DFT results

Formula; Space group; Case; Theory; Remark; Change in volume [%]
Mg2Y3; P4/mmm; at a pressure of 3 GPa; DFT-r2SCAN; -; -6.237
Sc3TeS2; P-3m1; at a pressure of 2 GPa; r2SCAN+D3(BJ); -; -3.279
Mn4GaC2As; P-6m2; at 3 GPa; DFT-r2SCAN; -; -2.187
gamma-MnS; P63mc; at 4.5 GPa; DFT-PBEsol; not the ground state; -9.197
In3Ga4Sb3As4; R3m; at a pressure of 4.5 GPa; DFT-r2SCAN; -; -6.643
Hf8Zn; I4/mmm; at a pressure of 2 GPa; DFT-r2SCAN; -; -1.819
PbHgZnTe3; I4mm; at a pressure of 2 GPa; DFT-r2SCAN; -; -3.894
MnFePtNi; P4mm; at a pressure of 6 GPa; DFT-PBEsol; not the ground state; -2.989
C6H18Cr2N12; R-3; at a pressure of 4 GPa; r2SCAN+rVV10; -; -13.26
PbMgSSe; R3m; at a pressure of 6 GPa; DFT-r2SCAN; -; -7.821
V5Se4; I4/m; at a pressure of 8 GPa; DFT-r2SCAN; -; -5.867
C10H24N2NiO6; C2; at a pressure of 2 GPa; r2SCAN+rVV10; doubtful: two programs disagree under rVV10; -11.27
Ga2SiGeO6; P31m; at 12 GPa; DFT-HSE06; -; -7.074
21R-SiC; R3m; at a pressure of 4 GPa; DFT-r2SCAN; -; -1.687
TiMoCN; R3m; at a pressure of 3 GPa; DFT-r2SCAN; -; -0.948
TaMoN; P4/nmm; at a pressure of 1.5 GPa; DFT-r2SCAN; -; -0.470